Computed values

* Nb4SnC2S in P-6m2, (11-20) surface, 8.1 Å film: r2SCAN+SOC (remark: doubtful: it includes the strain energy of another functional's geometry) surface energy σ 2.11 J/m²
* CaZnPtGe₂ (1 0 0) in I4̄m2, film 8.3 angstroms in thickness: hybrid DFT (HSE06) (remark: doubtful: it includes the strain energy of another functional's geometry) surface energy σ 0.94 J/m²
* Ti6CoS2 in P-62m, (10-10) surface, 11.6 Å film: DFT (r2SCAN) net spin moment 0.21 Bohr magnetons per atom
* Co₄NiCu₂ in R3̄m: EAM (force field) (remark: without LO-TO splitting) maximum zone-center phonon frequency (no LO-TO splitting) 306 cm-1
* ordered NbNiGe₀.₅Si₀.₅ in P4mm: hybrid DFT (HSE06) electronic density of states near the Fermi level (within about 0.4 eV) 0.551 states/eV per atom
* LaPdCuGa in R3m: PET-OMat-S (machine-learned potential) (remark: without LO-TO splitting) maximum zone-center phonon frequency (no LO-TO splitting) 191 cm-1
* V2Mo in Fd-3m, neutral Mo vacancy, 24-atom cell: DFT (r2SCAN) average outward displacement of the defect's nearest neighbors -0.021 Å, maximum displacement of a host atom from its unrelaxed position 0.077 Å
* Sc₄SiSe₃ in I4/mmm, neutral Si(Se) (site 2 of 2), 32-site supercell, all Δμ = 0 relative to the elemental phases: DFT (PBEsol) formation energy E_f 1.86 eV
* dithallium triselenide in P1̄: vdW-DF3-opt1 theoretical max. energy gap near EF 0.541 eV, theoretical HOMO-LUMO gap 0.541 eV
* Li₂Cu₂TeO₆ in C2/m, neutral V(Cu), 33-site supercell, all Δμ = 0 relative to the elemental phases: optPBE-vdW (remark: doubtful: it includes the strain energy of another functional's geometry) formation energy E_f 1.47 eV
* CaLaPd2As2 in P-3m1, neutral Pd vacancy, 24-atom cell: r2SCAN+SOC electronic density of states near the Fermi level (within about 0.4 eV) 0.327 states/eV per atom
* MgRuRhSi in F4̄3m: r2SCAN+SOC electronic density of states near the Fermi level (within about 0.4 eV) 0.333 states/eV per atom